Compound & Symmetry & Functional & Result \\
\hline
C4H6FN3Zn & No. 122 & r²SCAN+rVV10 & Zn-site V_zz -3.10 ×10²¹ V/m²; quadrupole asymmetry parameter for zinc 0.40; Zn quadrupolar coupling constant C_Q (absolute value) 9.15 MHz; highest Zn NQR frequency 2.66 MHz; F-site V_zz 7.07 ×10²¹ V/m²; quadrupole asymmetry parameter for fluorine 0.11 \\
GaCaSi & No. 109 & DFT-r2SCAN & Ca-site V_zz -0.17 ×10²¹ V/m²; quadrupole asymmetry parameter for calcium 0.86; Ca quadrupolar coupling constant C_Q (absolute value) 0.167 MHz; highest Ca NQR frequency 0.033 MHz; Ga-site V_zz 1.69 ×10²¹ V/m²; quadrupole asymmetry parameter for gallium 0.99 \\
Mn2TlBr6 & No. 162 & r²SCAN+U+rVV10 & Mn-site V_zz 0.84 ×10²¹ V/m²; quadrupole asymmetry parameter for manganese 0.00; Mn quadrupolar coupling constant C_Q (absolute value) 6.67 MHz; highest Mn NQR frequency 2.00 MHz \\
Sn4HfSc & No. 38 & DFT-r2SCAN & Sc-site V_zz 0.24 ×10²¹ V/m²; quadrupole asymmetry parameter for scandium 0.52; Sc quadrupolar coupling constant C_Q (absolute value) 1.30 MHz; highest Sc NQR frequency 0.271 MHz; Hf-site V_zz -3.55 ×10²¹ V/m²; quadrupole asymmetry parameter for hafnium 0.07 \\
HfRb2Cl4F2 & No. 12 & r²SCAN+rVV10 & F-site V_zz 2.13 ×10²¹ V/m²; quadrupole asymmetry parameter for fluorine 0.69 \\
PuSr2LiO6 & No. 14 & r²SCAN+U & Li-site V_zz -0.027 ×10²¹ V/m²; quadrupole asymmetry parameter for lithium 0.79; Li quadrupolar coupling constant C_Q (absolute value) 0.026 MHz; highest Li NQR frequency 0.014 MHz; Sr-site V_zz -4.07 ×10²¹ V/m²; quadrupole asymmetry parameter for strontium 0.60 \\
AgPd2Mg3Y3 & No. 189 & DFT-r2SCAN & Y-site V_zz 3.30 ×10²¹ V/m²; quadrupole asymmetry parameter for yttrium 0.48; Mg-site V_zz 0.15 ×10²¹ V/m²; quadrupole asymmetry parameter for magnesium 0.92; Mg quadrupolar coupling constant C_Q (absolute value) 0.711 MHz; highest Mg NQR frequency 0.190 MHz \\
AgKRbAs & No. 40 & r²SCAN+rVV10 & Rb-site V_zz -2.97 ×10²¹ V/m²; quadrupole asymmetry parameter for rubidium 0.02; Rb quadrupolar coupling constant C_Q (absolute value) 9.58 MHz; highest Rb NQR frequency 4.79 MHz; K-site V_zz -1.12 ×10²¹ V/m²; quadrupole asymmetry parameter for potassium 0.07 \\
Zn2NiMg8 & No. 12 & DFT-r2SCAN & Ni-site V_zz 1.08 ×10²¹ V/m²; quadrupole asymmetry parameter for nickel 0.88; Ni quadrupolar coupling constant C_Q (absolute value) 4.22 MHz; highest Ni NQR frequency 2.37 MHz; Zn-site V_zz 1.75 ×10²¹ V/m²; quadrupole asymmetry parameter for zinc 0.97 \\
Ag4TeSe & C2/c & DFT-r2SCAN & Te-site V_zz -11.2 ×10²¹ V/m²; quadrupole asymmetry parameter for tellurium 0.58; Se-site V_zz -11.9 ×10²¹ V/m²; quadrupole asymmetry parameter for selenium 0.69 \\
SnCa4Se5 & No. 12 & r²SCAN+rVV10 & Sn-site V_zz 0.50 ×10²¹ V/m²; quadrupole asymmetry parameter for tin 0.49 \\
C15H10ClFO & P-1 & r²SCAN+rVV10 & O-site V_zz -17.2 ×10²¹ V/m²; quadrupole asymmetry parameter for oxygen 0.12; O quadrupolar coupling constant C_Q (absolute value) 10.7 MHz; highest O NQR frequency 3.19 MHz; Cl-site V_zz 34.6 ×10²¹ V/m²; quadrupole asymmetry parameter for chlorine 0.18 \\
Ag4La3Si2 & No. 12 & DFT-r2SCAN & Si-site V_zz 0.86 ×10²¹ V/m²; quadrupole asymmetry parameter for silicon 1 \\
Zr6BeK3Cl15 & No. 15 & r²SCAN+rVV10 & Be-site V_zz 0.028 ×10²¹ V/m²; quadrupole asymmetry parameter for beryllium 0.41; Be quadrupolar coupling constant C_Q (absolute value) 0.035 MHz; highest Be NQR frequency 0.018 MHz \\
CoNd2BaO5 & No. 71 & r²SCAN+U & Ba-site V_zz -8.25 ×10²¹ V/m²; quadrupole asymmetry parameter for barium 0.83; Ba quadrupolar coupling constant C_Q (absolute value) 47.1 MHz; highest Ba NQR frequency 26.1 MHz; Co-site V_zz 11.8 ×10²¹ V/m²; quadrupole asymmetry parameter for cobalt 0.34 \\
CuSr2O2IBr & No. 107 & r²SCAN+U+rVV10 & Br-site V_zz -0.83 ×10²¹ V/m²; quadrupole asymmetry parameter for bromine 0.00; Br quadrupolar coupling constant C_Q (absolute value) 6.21 MHz; highest Br NQR frequency 3.10 MHz \\